DFT results

1. alpha-alumina, defect pair of Al-site Ca and an Al-site vacancy, charge -2: r²SCAN atoms-in-molecules (AIM) charge of one aluminum atom 0.9 Å from the defect's center 2.51 e, atoms-in-molecules (AIM) charge of one oxygen atom 1.1 Å from the defect's center -1.63 e, atoms-in-molecules (AIM) charge of one oxygen atom 1.9 Å from the defect's center -1.67 e, atoms-in-molecules (AIM) charge of one oxygen atom 2.1 Å from the defect's center -1.67 e, atoms-in-molecules (AIM) charge of one oxygen atom 2.2 Å from the defect's center -1.67 e, atoms-in-molecules (AIM) charge of one oxygen atom 2.4 Å from the defect's center -1.67 e